{"compound": "a free-standing (010) film of 6 cation layers cut from polar orthorhombic (Pca21) Hf0.5Zr0.5O2", "system": "polar axis c, Hf and Zr in alternate planes, with 2 × (O replaced by NH) on each face per 27 Å² cell", "method": "PBEsol on r²SCAN+rVV10 geometries", "remark": "not checked against measurements; the bare film is only metastable", "energy change from the bare film (per O replaced by NH, taking up NH3 and giving off H2O, negative if favorable) [eV]": 0.781}
{"compound": "isolated slab with 8 metal-atom layers built from bulk ferroelectric Pca21 ZrO2 in the (011) orientation", "system": "polar c axis, F⁻ adsorption on the positive face and H⁺ adsorption on the negative face, 1 of each per 38 Å² surface cell", "method": "r²SCAN on r²SCAN+rVV10 geometries", "remark": "not checked against measurements; the bare film is only metastable", "energy change from the bare film (per pair of charges put on the faces, taking up HF, negative if favorable) [eV]": -3.279}